Calculated properties

Calculations on PdV [P2/m] with GGA-PBEsol yield a Voigt–Reuss–Hill shear modulus of 108.2 GPa, a VRH Young's modulus of 279.4 GPa, a Poisson's ratio (Voigt–Reuss–Hill average) of 0.291, a polycrystalline P-wave velocity of 6.184 km/s, a transverse wave speed c$_T$ in a polycrystalline solid of 3.358 km/s and a Debye temperature derived from elastic moduli of 467.1 K.